| Compound | Symmetry | System | Functional | Remark | Mean carrier speed at the Fermi energy [10⁵ m/s] |
|---|---|---|---|---|---|
| Mo1 N2 Ti1 | P3̄m1, trigonal | - | GGA-PBE | - | 3.620 |
| Hf1 N2 Zr1 | P6̄m2, hexagonal | on the lattice of ZrTiN2 | GGA-PBEsol | doubtful | 5.234 |